Calculated properties

| crystal | symmetry | system | theory | remark | result |
|---|---|---|---|---|---|
| Sr8YV3O16 | I4/m, no. 87 | - | r²SCAN+U | - | density ρ 5.04 g/cm³; signed distance to the hull of all other phases (positive above) 42 meV per atom |
| Mo2Ni3Si Laves phase | - | - | r2SCAN meta-GGA | - | shear modulus 145 GPa; tensile modulus 367 GPa |
| CaScVO4 | Pnma, no. 62 | - | r2SCAN meta-GGA | - | max. atomic moment 1.47 μ_B; saturation magnetic polarisation Js 0.00 T; magnetic energy difference ΔE = E_other − EFM (lowest-energy other order) -37 meV per magnetic atom |
| AuCrSnTe5 | Cm, no. 8 | - | r²SCAN+rVV10 | - | max. atomic moment 3.14 μ_B; saturation magnetic polarisation Js 0.00 T; magnetic energy difference ΔE = E_other − EFM (lowest-energy other order) -36 meV per magnetic atom |
| TiNb2MoAs4 | Pm, no. 6 | - | r2SCAN meta-GGA | - | magnetic moment 0.00 μ_B/atom |
| RhSnSb | Cmce, no. 64 | spin-restricted | r²SCAN+rVV10 | - | formation energy per atom -0.34 eV/atom |
| Be19SiO2N10 | P63/mmc, no. 194 | - | r2SCAN meta-GGA | - | compression modulus 198 GPa |
| Y9C | P63/mcm | - | r2SCAN meta-GGA | - | density ρ 4.37 g/cm³; signed distance to the hull of all other phases (positive above) 26 meV per atom; atomization energy per atom 4.57 eV/atom; density of states at the Fermi level 0.54 per eV per atom |
| VRu3Si2 | P4/nmm, no. 129 | (100) surface | r2SCAN meta-GGA | - | surface energy per unit area 1.93 J/m² |
| Tl2PbIn2Te3 | I4cm, no. 108 | - | r²SCAN+rVV10 | - | V/N 31.5 Å3/atom |
| LaFe2Si2 | I4/mmm | - | DFT (PBEsol) | - | compression modulus 127 GPa |
| CuHfF2 | I-4 | - | r2SCAN meta-GGA | the magnetic order is undecided | magnetic moment 0.05 μ_B/atom |